[r2SCAN+U+rVV10] Rb3Na3CrBr8 (space group C2/m): density of states effective mass for electrons = 4.7 m_e, conduction band effective density of states Nc at 300 K = 2.5e+20 cm^-3, ΔE to next CB (same spin) = 1.76 eV, spin splitting between the conduction band edges = 1.62 eV, effective mass (holes) = 8.8 m_e, valence band DOS mass = 4.8 m_e
[r2SCAN meta-GGA] Li4RhSbO6 (space group C2): density of states effective mass for electrons = 7.1 m_e, conduction band effective density of states Nc at 300 K = 4.7e+20 cm^-3, spacing of the two lowest CBs = 0.15 eV, effective mass (holes) = 5.6 m_e, valence band DOS mass = 9.6 m_e, effective valence band density of states (300 K) = 7.5e+20 cm^-3
[r2SCAN+U] SrMnIrO6 (space group P312): density of states effective mass for electrons = 5.3 m_e, conduction band effective density of states Nc at 300 K = 3.1e+20 cm^-3, ΔE to next CB (same spin) = 0.38 eV, effective mass (holes) = 3.4 m_e, valence band DOS mass = 4.9 m_e, effective valence band density of states (300 K) = 2.7e+20 cm^-3
[r2SCAN meta-GGA] chalcopyrite BeSiAs2: density of states effective mass for electrons = 1.0 m_e, conduction band effective density of states Nc at 300 K = 2.6e+19 cm^-3, spacing of the two lowest CBs = 0.00 eV, effective mass (holes) = 0.36 m_e, valence band DOS mass = 1.1 m_e, effective valence band density of states (300 K) = 2.7e+19 cm^-3
[r2SCAN+U] manganese(III) metaphosphate (MnP3O9) (space group Cc): density of states effective mass for electrons = 14 m_e, conduction band effective density of states Nc at 300 K = 1.3e+21 cm^-3, ΔE to next CB (same spin) = 0.00 eV, spin splitting between the conduction band edges = 2.18 eV, effective mass (holes) = 18 m_e, valence band DOS mass = 12 m_e
[r2SCAN meta-GGA] BaPb3O4 (space group P-62c): density of states effective mass for electrons = 0.39 m_e, conduction band effective density of states Nc at 300 K = 6e+18 cm^-3, spacing of the two lowest CBs = 0.22 eV, effective mass (holes) = 1.3 m_e, valence band DOS mass = 2.0 m_e, effective valence band density of states (300 K) = 7.4e+19 cm^-3
[r2SCAN+U+rVV10] Cs4KCr3Cl12 (space group I4/mmm): density of states effective mass for electrons = 0.62 m_e, conduction band effective density of states Nc at 300 K = 1.2e+19 cm^-3, ΔE to next CB (same spin) = 0.93 eV, spin splitting between the conduction band edges = 2.32 eV, effective mass (holes) = 0.47 m_e, valence band DOS mass = 0.63 m_e
[r2SCAN+U] CoMnO3 (space group C2/m): density of states effective mass for electrons = 2.6 m_e, conduction band effective density of states Nc at 300 K = 1e+20 cm^-3, ΔE to next CB (same spin) = 0.00 eV, spin splitting between the conduction band edges = 0.88 eV, effective mass (holes) = 4.1 m_e, valence band DOS mass = 4.4 m_e
[r2SCAN meta-GGA] tantala (Ta2O5) (space group P2/m): density of states effective mass for electrons = 1.0 m_e, conduction band effective density of states Nc at 300 K = 2.7e+19 cm^-3, spacing of the two lowest CBs = 0.02 eV, effective mass (holes) = 2.5 m_e, valence band DOS mass = 1.8 m_e, effective valence band density of states (300 K) = 6.3e+19 cm^-3
[r2SCAN meta-GGA] NaGaSbH (space group P3m1): density of states effective mass for electrons = 0.99 m_e, conduction band effective density of states Nc at 300 K = 2.5e+19 cm^-3, spacing of the two lowest CBs = 1.28 eV, effective mass (holes) = 0.38 m_e, valence band DOS mass = 1.2 m_e, effective valence band density of states (300 K) = 3.4e+19 cm^-3
[r2SCAN+rVV10] Cs2HgSb4S8 (space group P-1): density of states effective mass for electrons = 1.6 m_e, conduction band effective density of states Nc at 300 K = 5.2e+19 cm^-3, spacing of the two lowest CBs = 0.18 eV, effective mass (holes) = 2.1 m_e, valence band DOS mass = 3.7 m_e, effective valence band density of states (300 K) = 1.8e+20 cm^-3
[r2SCAN+rVV10] CsNa2Bi (space group Pmmn): density of states effective mass for electrons = 0.11 m_e, conduction band effective density of states Nc at 300 K = 8.8e+17 cm^-3, spacing of the two lowest CBs = 0.84 eV, effective mass (holes) = 0.82 m_e, valence band DOS mass = 2.5 m_e, effective valence band density of states (300 K) = 9.7e+19 cm^-3
[r2SCAN+U] lanthanum titanium trioxide (LaTiO3) (space group R-3c): density of states effective mass for electrons = 2.3 m_e, conduction band effective density of states Nc at 300 K = 8.9e+19 cm^-3, ΔE to next CB (same spin) = 0.00 eV, effective mass (holes) = 5.8 m_e, valence band DOS mass = 11 m_e, effective valence band density of states (300 K) = 9e+20 cm^-3
[r2SCAN+rVV10] SrYCuTe2S (space group Cmcm): density of states effective mass for electrons = 0.50 m_e, conduction band effective density of states Nc at 300 K = 8.8e+18 cm^-3, spacing of the two lowest CBs = 0.54 eV, effective mass (holes) = 0.54 m_e, valence band DOS mass = 0.81 m_e, effective valence band density of states (300 K) = 1.8e+19 cm^-3
[r2SCAN+rVV10] CsRb4CuSb2 (space group R-3m): density of states effective mass for electrons = 0.22 m_e, conduction band effective density of states Nc at 300 K = 2.6e+18 cm^-3, spacing of the two lowest CBs = 1.03 eV, effective mass (holes) = 1.3 m_e, valence band DOS mass = 4.4 m_e, effective valence band density of states (300 K) = 2.4e+20 cm^-3
[r2SCAN meta-GGA] LiTbW2O8 (space group P2/c): density of states effective mass for electrons = 5.7 m_e, conduction band effective density of states Nc at 300 K = 3.4e+20 cm^-3, spacing of the two lowest CBs = 0.00 eV, effective mass (holes) = 3.6 m_e, valence band DOS mass = 4.2 m_e, effective valence band density of states (300 K) = 2.2e+20 cm^-3